Computed values

formula	space group	system	method	result
As2Te3	P2_1/c	temperature: 300, bands: hse06, carriers: holes, doping: 19	AMSET without the carriers' screening of phonons (r2SCAN's bands fitted to HSE06's, without spin-orbit coupling)	fraction of hole scattering due to polar phonons in the pure crystal at 300 K 69 %; polar optical phonon scattering rate of holes in the pure crystal at 300 K 43.8 per ps; AMSET electrical conductivity at 300 K for a hole concentration of 10¹⁹ cm⁻³ 35 S/cm; Seebeck coefficient calculated with AMSET at 300 K and a hole concentration of 10¹⁹ cm⁻³ 417 μV/K
wurtzite BeTe	-	temperature: 300, bands: hse06, carriers: holes, doping: 19	AMSET (r2SCAN's bands fitted to HSE06's, without spin-orbit coupling)	fraction of hole scattering due to polar phonons in the pure crystal at 300 K 72 %; polar optical phonon scattering rate of holes in the pure crystal at 300 K 6.3 per ps; Seebeck coefficient calculated with AMSET at 300 K and a hole concentration of 10¹⁹ cm⁻³ 288 μV/K
wurtzite SiC	-	temperature: 300, bands: hse06, carriers: holes, doping: 19	AMSET (r2SCAN's bands fitted to HSE06's, with spin-orbit coupling)	fraction of hole scattering due to polar phonons in the pure crystal at 300 K 48 %; polar optical phonon scattering rate of holes in the pure crystal at 300 K 1.8 per ps; Seebeck coefficient calculated with AMSET at 300 K and a hole concentration of 10¹⁹ cm⁻³ 383 μV/K
ordered Sn0.25Ge0.5Si0.25	I-42d	-	AMSET without the carriers' screening of phonons (r2SCAN's bands fitted to HSE06's, with spin-orbit coupling)	fraction of hole scattering due to polar phonons in the pure crystal at 300 K 70 %; AMSET p-type PF_best/PF_worst at 300 K and the optimal doping for the best axis 1.1; maximum p-type power factor along the best axis at 300 K from AMSET 38.0 μW/(cm K²); AMSET electrical conductivity at 300 K for a hole concentration of 10¹⁹ cm⁻³ 624 S/cm; hole drift mobility μ computed using AMSET at a carrier density of 10¹⁹ cm⁻³ and 300 K 390 cm²/Vs